InGa7Te2Se6 (P3m1), +2.4% biaxial strain in the (0001) plane
functional: mTASK
remark: doubtful: the result may owe much to the strain of another method's geometry
calculated lowest direct bandgap: 1.020 eV

Zr5TaRu8Ga2 (P2/m), +0.8% biaxial strain in the (100) plane
functional: DFT-PBEsol
atomic volume: 16 Å3/atom

tetragonal MnFe2Zn (P4/mmm)
functional: SevenNet-0 (machine-learned potential)
atomic volume: 12 Å3/atom

tetragonal Fe5BGe2 (I4/mcm), (100) plane strained biaxially by +3%
functional: DFT-r2SCAN
density of electronic states g(E) within roughly 0.4 eV on either side of the Fermi level: 0.628 states/eV per atom
spin polarization P close to the Fermi level: -46.15 %
maximum spin magnetic moment on a single atom: 2.607 μ_B
E_strain: 14.02 meV/atom
mean in-plane stress (negative in compression): 6.540 GPa

monoclinic Ca2Pt2In (C2/c), (100) plane strained biaxially by +0.5%
functional: DFT-r2SCAN
density of electronic states g(E) within roughly 0.2 eV on either side of the Fermi level: 0.319 states/eV per atom
E_strain: 0.401 meV/atom
mean in-plane stress (negative in compression): 0.556 GPa

monoclinic BAl3As2P2 (Pm)
functional: DFT (LDA)
remark: doubtful
orientationally averaged effective hole mass (harmonic average): 0.426 m0

trigonal TiMo3S2Se4Te2 (P3m1)
functional: GAM
magnetic moment: 0.0 μB/atom

C10H24Cu2N4O8 (P-1), at 2 GPa
functional: HISS
remark: not the ground state; doubtful: the k-points may have missed a band edge, or a crossing of bands
conduction-band effective mass: 6.43 m0

triclinic In2Si4O11 (P-1)
functional: MACE-MPA-0+D3(BJ) (machine-learned potential)
GH: 27.49 GPa
Hill-averaged Young's modulus: 73.47 GPa
polycrystalline Poisson's ratio ν (Hill average): 0.336

tetragonal TiCo4Al3 (I4/mmm), at 6 GPa
functional: DFT-PBEsol
magnetic moment: 0.1 μB/atom

orthorhombic Cu5Co6Ga (Cmmm)
functional: DFT-PBEsol
crystallographic density Dx: 9.268 g/cc
mean nearest-neighbour (NN) spacing: 2.451 angstrom
a: 3.486 angstrom
unit-cell parameter b: 10.39 angstrom
unit-cell parameter c: 7.328 angstrom
mean distance d_avg of the 8 nearest atoms from the Cu site: 2.485 angstrom

W3VSe8 (P-6m2), +0.8% biaxial strain in the (10-10) plane
functional: MS0
magnetic moment: 0.1 μB/atom